DFT results

formula  case  functional  remark  Hubbard U of the defect level, U_eff, with q = -1 as the middle charge state [eV]
C substituting for Si close to the interface between SiO$_{2}$ and 4H-SiC(11-20)  layer: amorphous SiO$_{2}$, distance from interface 2: 2.1 Å, bonded atoms: 4 O  HSE  one site in one model; includes a wider rearrangement of the stack; its rebonding leaves an atom further out short of a bond; involves a charge that breaks a bond of the interface's own; not converged with the cell's size; its depth differs with its charge; this method missed its lab check  0.56